Q: What does harmonic transition-state theory on rev-vdW-DF2 give for the reaction Rh(acac)(cod)* + O* → Rh(cyclo[CCH2CH2CHCHCH2CH2CH])(acac)* + OH* on Rh(211) (acac: acetylacetonate, cod: 1,5-cyclooctadiene) (remark: this method missed its lab check on barriers)?
A: The base-10 logarithm of the per-site forward rate constant in s⁻¹ at 200 °C and unit coverages is 3.4, the base-10 logarithm of the per-site forward rate constant in s⁻¹ at 300 °C and unit coverages is 5.2, the base-10 logarithm of the per-site forward rate constant in s⁻¹ at 400 °C and unit coverages is 6.4 and the log10(k_rev/s⁻¹) at 300 °C, per site at unit coverages is -6.3.